compound; symmetry; case; method; remark; result
polar orthorhombic (Pca21) Hf0.5Zr0.5O2 with Y on 6.25% of the cation sites and P on 6.25% of the cation sites; -; stress-free, one quasi-random Hf14Zr14Y2P2O64 cell; DFT (PBEsol); not checked against measurements; mean high-frequency relative permittivity 5.10
indium gallium oxide (amorphous, 3 In per 1 Ga); -; "In atom (bonded to 5 O and 1 H; to 6 O without the defect; 2.07 Å from the defect) at an O vacancy holding one H (charge +1; as H on metal; the missing O was bonded to 4 In; nearest metals In at 2.0 Å, In at 2.2 Å, In at 2.4 Å, In at 2.6 Å and In at 3.3 Å)"; DFT (r2SCAN); "not checked against measurements; a learned potential made the glass; without the cell's charged background, about 0.2 eV higher per unit of positive charge; with the core hole its sign may differ"; "initial-state In 1s core-level shift (CLS) from the mean In binding energy in the defect-free film 0.76 eV; initial-state ΔBE(In 1s) vs. the same atom without the defect 0.30 eV"
NbAl3; I4/mmm, #139; germanium substitutional on aluminum, most favorable crystallographically distinct site; RPBE on r²SCAN geometries; not checked against measurements; solution energy of Ge relative to bulk Ge and bulk Al 0.49 eV
clean monoclinic ZrO2(-111) slab; -; Si atom (bonded to 3 H and Si, and to O of the surface) of intact adsorbed Si2H6, adsorbed at an areal density of 0.75/nm²; r²SCAN ΔSCF on r²SCAN+rVV10 geometries; "not checked against measurements; at best metastable, as a reacted form is lower"; "Si 2p3/2 XPS chemical shift referenced to the Si atom bonded to Si and 3 H in the free Si2H6 molecule -1.00 eV; initial-state Si 2p3/2 binding energy shift with respect to Si bound to 3 H and another Si in gaseous Si2H6 0.64 eV; Si 2p3/2 BE shift due to final-state effects (ref. Si bound to 3 H and Si in Si2H6 vapour) -1.64 eV"
W2C; P-31m, #162; solute Os atoms, chemical potentials bounded by the elemental phases or spontaneous vacancy formation, competing compounds not considered; optB86b-vdW on r²SCAN geometries; the same calculation in r2SCAN missed its lab check; "equilibrium activation energy Q for diffusion via W vacancies in the W-rich limit, measured from its lowest-energy site 4.13 eV; activation energy for W-vacancy-mediated diffusion at equilibrium under C-rich conditions, referenced to the most stable site 4.05 eV"
InGaAs2; -; recoiling Ga atom, CuAu-ordered zinc blende structure, bonded to 4 As, 144-atom cell at 0 K, kicked along [-0.75 1 0.93], 65° from pointing at a bonded neighbour, on a line that passes 2.0 Å from the In atom 3.6 Å ahead, one trajectory after a recoil of 8.29 eV; DFT (r2SCAN); not checked against measurements; excess energy of the relaxed damaged cell over the undamaged cell 4.65 eV
the aqueous cleavage of the Si-O bond of Si(NH2)2(OH)-OSiH3 (a cluster model of silicon oxynitride) by HF with H3PO4; -; 3 further explicit waters, etchant at 1 mol/L, its parts already together, associative path; ωB97M-V/SMD//B3LYP-D4; "this method missed its lab check; probably overstates the barrier, as another protonated group would leave first"; "gas-phase electronic contribution to the activation free energy at 25 °C 162.5 kJ mol⁻¹; implicit-solvent correction to the activation free energy at 25 °C -105.4 kJ mol⁻¹; zero-point component ΔE_ZPE of the Gibbs activation energy at 25 °C 2.7 kJ mol⁻¹; thermal enthalpy contribution to the Gibbs free energy of activation at 25 °C -3.1 kJ mol⁻¹; entropic contribution (−TΔS‡) to the Gibbs free energy of activation at 25 °C 5.4 kJ mol⁻¹"
B on Si's site with added H near the interface of pseudomorphic Si0.75Ge0.25 on Si(001); -; 7.5 Å from interface 1 on the Si side; TASK; "one site in one model; shallow levels aren't counted"; stable charge state for EF from EV to EC in Si0.75Ge0.25 0.00 e
inward F diffusion at the RuSi(110) surface (CsCl structure, Ru/Si termination); -; F coverage 1.4 atoms/nm², from the most stable surface site to the most stable subsurface site up to 2.15 Å deep; RPBE + harmonic transition-state theory on rescaled rev-vdW-DF2 geometries and vibrations; "not checked against measurements; the shallow and deep sites lie at nearly one depth; rough, as the saddle is mainly a motion of other atoms; the saddle leads to a state with a displaced host atom"; "decadic logarithm of the 200 °C rate coefficient in s⁻¹ -45.1; decadic logarithm of the 300 °C rate coefficient in s⁻¹ -35.1; decadic logarithm of the 400 °C rate coefficient in s⁻¹ -28.1"
indium zinc oxide (amorphous, 2 In per 1 Zn); -; O atom (bonded to 2 In and 1 Zn at 1.98 to 2.12 Å), defect-free quenched configuration #8; r²SCAN with semicore states; "such values missed their lab check; a learned potential made the glass"; ¹⁷O quadrupolar coupling constant C_Q 4.46 MHz
AuAl2; Fm-3m, #225; osmium substitutional on gold; DFT (r2SCAN); not checked against measurements; solution energy of Os relative to bulk Os and bulk Au 0.62 eV
surface reaction TaI5* + Si* ⟶ TaI4* + SiI* over Si-terminated TaSi2(10-12) with 11.8 nm⁻² of preadsorbed Si; -; 1.53 nm² of surface per periodic cell; RPBE//rev-vdW-DF2; "an adsorbed state may be short-lived; the surface itself rearranges; the barrier may be too high, as the path starts above the reactants' lowest state"; transition-state energy relative to the separately adsorbed reactants 0.69 eV
gaseous W(NtBu)(NMe2)2; -; name: (tert-butylimido)bis(dimethylamido)tungsten; binary-encounter-Bethe (BEB) theory on G0W0 levels//ωB97X-D3(BJ); not checked against measurements; "electron-impact ionization rate constant (Maxwellian EEDF, Te = 2 eV) 3.6e-15 m³/s; electron-impact ionization rate constant (Maxwellian EEDF, Te = 3 eV) 1.6e-14 m³/s; electron-impact ionization rate constant (Maxwellian EEDF, Te = 5 eV) 7.3e-14 m³/s; electron-impact ionization rate constant (Maxwellian EEDF, Te = 10 eV) 3.1e-13 m³/s"
one Au atom on free-standing graphene with a four-atom hole (one C and its three neighbours) whose 6 rim atoms each carry one H; -; at its deepest site; r²SCAN+rVV10; -; "atom–sheet distance, measured from the sheet's mid-plane 2.32 angstrom; net atomic charge of Au from Bader analysis -0.07 e; Hirshfeld spin population of Au, N↑ − N↓ 0.10 Bohr magnetons; total spin moment of the cell 1 Bohr magnetons; nearest-neighbor Au–C distance 2.09 angstrom"
gaseous TeMe(NEt2); -; name: (diethylamido)(methyl)tellurium; binary-encounter-Bethe (BEB) theory on Hartree-Fock orbitals with an ωB97M-V threshold; not checked against measurements; "electron-impact ionization rate constant (Maxwellian EEDF, Te = 2 eV) 1.1e-15 m³/s; electron-impact ionization rate constant (Maxwellian EEDF, Te = 3 eV) 6.6e-15 m³/s; electron-impact ionization rate constant (Maxwellian EEDF, Te = 5 eV) 3.5e-14 m³/s; electron-impact ionization rate constant (Maxwellian EEDF, Te = 10 eV) 1.6e-13 m³/s"
α-quartz SiO2(10-10) with 7.6 × 10¹⁴ vicinal silanols cm⁻²; -; "etch step (*O)Si(OH)3 + H2O(g) → *OH + Si(OH)4(g) (H2O breaking the last Si-O back bond; once the site has reacted with 2 H2O), computational cell spanning 1.31 nm² in the surface plane"; transition-state theory on HSE06-D3(BJ)//r²SCAN+rVV10; "r2SCAN+rVV10 missed its lab check on barriers; the products lie above the transition state"; "log10 of the elementary-step rate per free surface site in s⁻¹ from the gas at p = 1 Torr and T = 250 °C -5.2; log10 of the elementary-step rate per free surface site in s⁻¹ from the gas at p = 1 Torr and T = 600 °C -2.2; log₁₀[k(25 °C)/s⁻¹] for reaction from the adsorbed complex -11.1; log₁₀[k(250 °C)/s⁻¹] for reaction from the adsorbed complex -0.6; log₁₀[k(600 °C)/s⁻¹] for reaction from the adsorbed complex 5.0"
SnO2(110) (rutile, fluorinated, F coverage 9.3 nm⁻²); -; reaction Sn(OCH3)4* → Sn vacancy + Sn(OCH3)4(g) at a top Sn atom (originally bonded to 5 O and 1 F), simulation cell with a 1.29 nm² cross-section parallel to the surface; r²SCAN+rVV10; "not checked against measurements; a state may be metastable; sensitive to the slab's thickness"; energy change on desorption of the etch product 3.78 eV
GeS2 in the amorphous state; -; one Cl2 molecule, at one cell's bottleneck, in a ring of 9 Ge and 9 S atoms, centred 2.16 Å from the nearest atom of the undisturbed glass, closest contact Cl to S 3.08 Å, at the transition state; r²SCAN+rVV10; "a learned potential made the glass; for the intact gas, which may also react with the glass; one of the path's saddles is unconfirmed, so the barrier may be too low"; "molecular Bader charge -0.05 e; bond length of the molecule 1.988 angstrom; max. atomic displ. (host atoms) 0.91 angstrom; distortion energy of the glass matrix 0.44 eV"
diffusion of subsurface F toward the Rh(110) surface; -; 1.6 × 10¹⁴ F atoms/cm², migration from the most favorable site 2.15–4.3 Å deep to the most favorable one no deeper than 2.15 Å; RPBE + harmonic transition-state theory on rescaled rev-vdW-DF2 geometries and vibrations; not checked against measurements; "decadic logarithm of the 200 °C rate coefficient in s⁻¹ 13.0; decadic logarithm of the 300 °C rate coefficient in s⁻¹ 13.0; decadic logarithm of the 400 °C rate coefficient in s⁻¹ 13.1"
β-Si3N4(0001) with 6.0 NH2/nm² and 6.0 NH/nm²; -; "band of the rock of CH2 bonded to C and N (mixed with the rock of CH3 bonded to C; rock of CH3 bonded to N; the higher in wavenumber of 2 such; one mode per cell) at the reacting site after the step N-Hf(NH2)(NEtMe)2* + NH3 → N-Hf(NH2)2(NEtMe)* + HNEtMe (earlier: Hf(NEtMe)4 binds at N-H and loses NEtMe as HNEtMe, then NH3 replaces the grafted group's NEtMe with NH2, releasing HNEtMe), cell covering 1.5 square nanometres"; rev-vdW-DF2; "not checked against measurements; the product may have lower forms"; integrated IR absorption intensity per cell, polarised along the surface normal 1.3 km/mol
beta-Ga2O3; -; lithium–calcium defect pair (Li_{Ga}–Ca_{Ga}), charge 0, spin 1/2, on the Ga site with 4 O at a mean 1.84 Å and the Ga site with 6 O at a mean 2.00 Å, about C1 symmetry, nucleus: Ga with 4 O at 1.79 to 2.00 Å, 2.77 Å from the atom with the most spin; hybrid DFT (HSE06); -; "⁶⁹Ga quadrupole coupling constant 59.2 MHz; η_EFG 0.73; spin density integrated over the atom's Voronoi cell -0.002 electrons; integrated s spin density inside the atomic PAW sphere -0.002 electrons; spin-up minus spin-down p occupation in the atom's PAW sphere -0.003 electrons; d-orbital spin population in the atom's PAW sphere 0.002 electrons"
OH/H-terminated Ge(100)-(2×1) (one of each per dimer, all OH on the same side of the dimer row); -; "surface O atom (bonded to Ge, and to W of the adsorbate; level with the adsorbate-free surface's top heavy atom) beside the adsorbed product of the step O-H* + WF6 → O-WF5* + HF, adsorbed at an areal density of 0.78/nm²"; r²SCAN+rVV10; the product may have lower forms; "O–Ge bond length 1.85 angstrom; surface–adsorbate O–W bond length 1.80 angstrom"
alpha-AlF3 (01-12), 6-fold coordinated site; -; top Al atom (originally bonded to 6 F) carrying 1 NMe3, simulation cell with a 1.92 nm² cross-section parallel to the surface; r²SCAN+rVV10; a state may be metastable; "Bader charge of the Al atom 2.64 e; total ligand charge from Bader analysis 0.09 e; Δz(Al), outward positive 0.00 angstrom; shortest Al–surface bond length 1.74 angstrom; remaining surface coordination of the Al atom, ligands excluded 5"
BN; F-43m, #216; B PKA, primary knock-on atom with 4 bonds to N, initial kinetic energy 117 eV, directed along [0.27 -0.77 1], 48° from head-on with a bonded neighbor, aimed 0.6 Å wide of the B atom 2.5 Å ahead, one 184-atom simulation at 0 K; PBEsol on r²SCAN geometries; not checked against measurements; maximum potential energy along the trajectory relative to the perfect crystal 80.44 eV
HCO/Ru(0001) with 2.5 acac nm⁻² preadsorbed; -; 1.59 nm² cell, acac: acetylacetonate; rev-vdW-DF2; an adsorbed state may be short-lived; "net Bader charge of the adsorbate -0.56 e; ΔΦ_ads 0.02 eV; highest adsorbate normal-mode frequency (harmonic approximation) 2762 1/cm"
GaN; P6_3mc, #186; Fe substituting for Ga at an a-type threading edge dislocation (TED), Burgers vector 1/3⟨11-20⟩, line along [0001], glide plane (1-100), core structure: 8 ring, one defect per 10.4 Å of line; DFT (r2SCAN); -; "nearest-neighbor distance of Fe at the dislocation core, charge state 0 1.82 angstrom; Löwdin Q(Fe), core site, charge state 0 1.46 e; Hirshfeld moment on the Fe atom at the dislocation core (q = 0) 3.71 Bohr magnetons; distance r from the core center, most stable site, charge state 0 0.4 angstrom; percentage excess in Voronoi volume, in the pristine core, at its preferred site in charge state 0 6.8 %"
aqueous oxidation of the Si-Sb bond of SiH2(OH)-SbH2 (a cluster model of antimony-doped silicon) by H2O2 with HCl; -; stepwise oxidation, alternative to the lowest path found, 3 added explicit waters, 1 M preassembled etchant; LC-ωPBE-D3(BJ)/SMD//B3LYP-D4; "this method missed its lab check; rough, as a constrained structure stands in for a saddle"; largest free energy barrier at 25 °C measured from the reactants or any preceding minimum 113.7 kJ mol⁻¹
B on Ru's site in amorphous Ru50Zr50; -; mean over sites; PBEsol on r²SCAN geometries; "not checked against measurements; a learned potential made the glass; sites were chosen for an easy hop of the host's atom"; migration barrier into a neighboring Ru vacancy 1.16 eV
non-polar orthorhombic (Pbcn) Hf0.5Zr0.5O2 with Ca on 3.12% of the cation sites and Ta on 6.25% of the cation sites; -; stress-free, one quasi-random Zr15Hf14Ta2CaO64 cell; DFT (PBEsol); not checked against measurements; energy relative to the polar orthorhombic Pca2_1 phase 79.5 meV per formula unit
amorphous indium gallium zinc oxide with an atomic ratio of In:Ga:Zn = 1:1:2; -; "In atom (with a share of the trapped electrons; neighbours O at 2.12, 2.16, 2.30 and 2.32 Å; nearest metal Ga at 2.66 Å; 1.63 Å from the defect) at an O vacancy holding one H (charge -1; as H on metal; the missing O was bonded to 1 In, 1 Ga and 2 Zn; nearest metals In at 1.6 Å, Ga at 1.6 Å, Zn at 2.5 Å, Ga at 2.9 Å and Zn at 2.9 Å)"; HSE06 ΔSCF on r²SCAN geometries; "not checked against measurements; a learned potential made the glass; metals trap two of the electrons, and in HSE06 such forms are almost never as stable as charge +1; without the cell's charged background, about 0.2 eV higher per unit of positive charge"; indium 3d core-level binding energy minus its mean value in the film without defects -0.45 eV
orthorhombic Sb2Se3; Pnma; interstitial Cu; r²SCAN+rVV10 with HSE06 band edges; "a lower state may be missing; less sure for a partly filled d or f shell"; "(+1/−1) transition level above the valence band 1.14 eV; (+1/−1) transition level below the conduction band 0.27 eV"
protolytic ligand substitution of WF6(g) with CH3C(O)OH(g) that produces W(CH3C(O)O)F5(g) and releases HF(g); -; -; ωB97X-D3(BJ); -; "entropy of reaction at 298 K and 1 bar -3.7 J/(mol K); zero-point vibrational energy contribution to the heat of reaction -9.3 kJ mol⁻¹"